* W2MoO9 (space group P-3m1), -1.2% biaxial strain in the (11-20) plane: DFT (PBEsol) (remark: doubtful: the gap is so narrow that the bands may be inverted) mean electron effective mass 0.22 m_e
* InGaTe2 (space group I222): DFT (PBE) lattice constant a 7.006 Å, lattice constant b 8.395 Å, lattice constant c 8.490 Å, density 5.850 g/cm³, mean distance to the nearest neighbour 2.911 Å, shortest distance from Ga to its first shell of neighbours 2.693 Å
* AsGa4AlN6 (space group P3m1): PET-MAD-S 1.6 (machine-learned potential) volume 12 Å³/atom
* FeSi-type RuSi (space group P213): SevenNet-0 (machine-learned potential) volume 13 Å³/atom
* LiSbF4 (space group R-3m): DFT (PBE) bulk modulus 51 GPa
* MgI2, atomically thin sheet: rSCAN electron affinity 2.6 eV
* Ti3CrW2N6 (space group P-6): DFT (PBEsol) (remark: doubtful) density of states within about 0.4 eV of the Fermi level 0.286 states/eV per atom
* beta-GaAlO3, -2% (001) biaxial strain: DFT (PBEsol) volume 10 Å³/atom